A C atom (bonded to 4 Si at 1.87 to 1.89 Å; 4.9 Å from the defect's centre; 3.9 Å into the 4H-SiC from the interface at the Si face (0001) of 4H-SiC) at interstitial H (charge -1; 7.0 Å into the 4H-SiC from the interface at the C face (000-1) of 4H-SiC) in a stack of 4H-SiC with SiO<sub>2</sub> films on its polar faces (model 3) was studied in PBEsol ΔSCF on HSE06 geometries (remark: atoms' shifts narrowly missed their lab check; one small model of the interface), where its C 1s chemical shift relative to the same atom in the absence of the defect equals -0.30 eV, its initial-state component of the C 1s CLS vs. the same atom in the defect-free cell equals -0.30 eV and its C 1s ΔBE, final-state part (with defect minus without, same atom) equals 0.00 eV.
Within r2SCAN-D4/SMD//B3LYP-D4, the Ga(NH<sub>2</sub>)<sub>2</sub>(NH<sub>3</sub>)-NHGa(NH<sub>2</sub>)<sub>2</sub>(NH<sub>3</sub>) + H<sub>2</sub>O<sub>2</sub>(aq) Ga-N bond-cleavage step without O-O scission, on a cluster model of GaN (3 additional explicit waters, etchant concentration 1 mol/L, via initial coordination of the entering group to the metal) (remark: this method missed its lab check; includes the metal's uptake of water; the metal may hold too few waters; forms with a further bridge, which can be much lower, were left out) is found to have a ΔG of the reactant complex vs. separated reactants (25 °C) of -147.7 kJ mol⁻¹, a ΔG‡(TS1) vs. separated reactants (Ga–O formation, 25 °C) of -117.9 kJ mol⁻¹, a Gibbs energy with respect to the infinitely separated reactants of the intermediate with the bond intact and a new group other than water coordinated to the metal at 25 °C of -152.8 kJ mol⁻¹, a ΔG(isolated reactants → transition state 2) for cleavage of the Ga–N bond at 25 °C of -107.9 kJ mol⁻¹ and a Gibbs free energy change from the separated reactants to the product complex at 25 °C of -156.4 kJ mol⁻¹.
A lanthanum–silicon defect pair (La<sub>Hf</sub>–Si<sub>Hf</sub>) in ferroelectric orthorhombic hafnium oxide (charge 0, spin 1/2, about C1 symmetry, nucleus: Hf with 7 O at 2.05 to 2.23 Å, 2.23 Å from the atom with the most spin) was studied in HSE (remark: a lower, rearranged state exists; the electron may be partly the host's own), where its integrated spin magnetization in the atom's Voronoi volume equals -0.011 electrons, its p-projected spin magnetization within the atom's PAW sphere equals -0.001 electrons and its atomic d spin population ρ<sub>d</sub> (PAW sphere) equals -0.010 electrons.
Within rev-vdW-DF2, the band of the antisymmetric C-H stretch of CH3 bonded to N (the lower in wavenumber of 2 such; 2 modes per cell) at the reacting site before the step O-H* + O-SiMe2(NMe2)* → (O)2SiMe2* + HNMe2 (earlier: SiMe2(NMe2)2 binds at O-H and loses NMe2 as HNMe2) on amorphous InGaZnO<sub>4</sub> with 6.9 OH/nm² (cell area 1.2 nm²) (remark: such values missed their lab check in r2SCAN+rVV10; one small patch, and a learned potential made the glass) is found to have an intensity-weighted mean harmonic frequency of 2942 cm⁻¹.
Within DD-PBE0 on HSE06 geometries, a nitrogen–zinc defect pair (N<sub>O</sub>–Zn<sub>In</sub>) in bixbyite indium oxide (Ia-3, No. 206) (charge +3, spin 1/2, on the In site with 6 O at a mean 2.19 Å, about C1 symmetry, nucleus: In with 6 O at 2.12 to 2.31 Å, 3.39 Å from the atom with the most spin) is found to have a NQCC of ¹¹⁵In of 177 MHz and an integrated spin magnetization in the atom's Voronoi volume of 0.006 electrons.
Within r2SCAN ΔSCF on r2SCAN+rVV10 geometries, an O atom (bonded to Mo) of intact adsorbed MoO2Cl2 on p(2×2) asymmetric-dimer phase of clean Si<sub>0.5</sub>Ge<sub>0.5</sub>(100) (adsorbed at a surface density of 0.82 × 10¹⁴ per cm²) (remark: not checked against measurements; one random arrangement of the alloy; at best metastable, as a reacted form is lower) is found to have an initial-state term of ΔE<sub>B</sub>(O 1s) relative to O attached to Mo in MoO<sub>2</sub>Cl<sub>2</sub> gas of 0.35 eV.
Within LAK ΔSCF on r2SCAN geometries, an O atom (of a hydroxyl; neighbours Zn at 1.99 Å (which has 4 O), In at 2.35 Å (6 O), Zn at 2.42 Å (5 O); H at 0.968 Å; 0.97 Å from the defect) at interstitial H (charge -1; as a hydroxyl; nearest metals Zn at 2.4 Å, Zn at 2.7 Å, Zn at 2.7 Å, In at 2.8 Å and In at 2.9 Å) in amorphous In-Zn oxide (In:Zn = 1:3) (remark: a learned potential made the glass; it may ionize in a larger cell; metals trap two of the electrons, and in HSE06 such forms are almost never as stable as charge +1; includes a lasting rearrangement of the glass; without the cell's charged background, about 0.2 eV higher per unit of positive charge) is found to have an oxygen 1s core-level binding energy minus its mean value in the film without defects of 1.09 eV.
Within rev-vdW-DF2, HI_ad on the iridium (111) facet already bearing Cp ligands at a surface density of 1.9 nm⁻² (surface cell area 1.61 nm²) (remark: this method missed its lab check on clean surfaces; the layer rearranges into a lower form than its reference) is found to have an energy of adsorption (negative = exothermic) of -0.48 eV.